DFT results

Within HSEsol, a neutral palladium vacancy defect (site 1 of 5) in Pd14TiZr [P4/mmm] (32-site supercell) is found to have an electronic density of states near the Fermi level (within about 0.4 eV) of 0.650 states/eV per atom.
Within DFT (PBEsol), N substituting for C (site 3 of 4) in Ta5V2C7 [R-3m] (4.76% N) is found to have an electronic density of states near the Fermi level (within about 0.4 eV) of 0.391 states/eV per atom.
A neutral indium vacancy defect (next to 2 N) in AsGa2In2N3 [Cm] (32-site supercell) was studied in HSE06 hybrid DFT, where its electronic density of states near the Fermi level (within about 0.4 eV) equals 0.031 states/eV per atom.
IrYZn [Cmcm] was studied in r2SCAN+SOC, where its electronic density of states near the Fermi level (within about 0.4 eV) equals 0.466 states/eV per atom.
Within r2SCAN meta-GGA, CoS2Ti3Zr3 [P-62m] is found to have an electronic density of states near the Fermi level (within about 0.4 eV) of 0.733 states/eV per atom, a Voigt–Reuss–Hill shear modulus of 83.90 GPa, an E_VRH of 211.8 GPa, an elastic tensor component C11 of 242.6 GPa, an elastic tensor component C12 of 85.68 GPa and an elastic tensor component C13 of 109.4 GPa.
Within r2SCAN meta-GGA, a neutral arsenic vacancy defect (4-fold site) in As3CuIr4La2 [P-4m2] (40-site supercell) is found to have an electronic density of states near the Fermi level (within about 0.4 eV) of 0.454 states/eV per atom.
Within DFT (PBEsol), RhCoAl2 [Fm-3m] is found to have an electronic density of states near the Fermi level (within about 0.4 eV) of 0.414 states/eV per atom.
A neutral Mg-on-Ni antisite in MgNi4Al8 [C2/m] (26-atom cell) was studied in DFT (PBEsol), where its electronic density of states near the Fermi level (within about 0.4 eV) equals 0.306 states/eV per atom.
Within MGGAC, a neutral silver vacancy defect (next to 3 Ag and 9 Pt) in AgPt2 [P3] (36-site supercell) is found to have an electronic density of states near the Fermi level (within about 0.4 eV) of 0.757 states/eV per atom.
Within AM05, InPdTi [P-62m] is found to have an electronic density of states near the Fermi level (within about 0.4 eV) of 0.796 states/eV per atom.
A nickel-for-rhodium substitution in IrNb2Rh [P4/mmm] (12.5% Ni doping) was studied in r2SCAN meta-GGA, where its electronic density of states near the Fermi level (within about 0.4 eV) equals 0.779 states/eV per atom.
A neutral La-on-Pd antisite in La2PdAs2 [P63/mmc] (30-atom cell) was studied in HSE06 hybrid DFT, where its electronic density of states near the Fermi level (within about 0.4 eV) equals 0.265 states/eV per atom.
Within DFT (PBEsol), a neutral gallium-on-indium antisite in BGaIn2Sb4 [Pmm2] (32-site supercell) is found to have an electronic density of states near the Fermi level (within about 0.4 eV) of 0.095 states/eV per atom.
A neutral phosphorus-on-antimony antisite in AlInPSb [P21/m] (32-site supercell) was studied in HSE06 hybrid DFT, where its electronic density of states near the Fermi level (within about 0.4 eV) equals 0.200 states/eV per atom.
A titanium-for-tungsten substitution in Ta3W [P4/mmm] (sublattice concentration 1/8) was studied in DFT (PBEsol), where its electronic density of states near the Fermi level (within about 0.4 eV) equals 1.105 states/eV per atom.
Sr substituting for Ca in CaCu4In [F-43m] (1 in 4) was studied in HSE06 hybrid DFT, where its electronic density of states near the Fermi level (within about 0.4 eV) equals 0.318 states/eV per atom.